Simulation summary

crystal	space group	system	functional	electron affinity (EA) [eV]
Mg<sub>2</sub>SeS	R-3m	(10-11) surface plane, terminated by half a plane of Se, with Mg beneath, from the bulk band edges	HSE06	3.29
La<sub>2</sub>MoO<sub>5</sub>	I4/m	(101) surface plane, O-terminated, with La beneath, from the bulk band edges	r²SCAN+U	2.78
RbUO<sub>3</sub>Cl	P2<sub>1</sub>/m	(100) surface plane, Rb-terminated, with O beneath, from the bulk band edges	r2SCAN	3.71
Ba4Si2Te5Se3	P1	(100) surface, ending in half a plane of Se over Ba2SiTe2 and TeSe, from the bulk band edges	r²SCAN+rVV10	3.51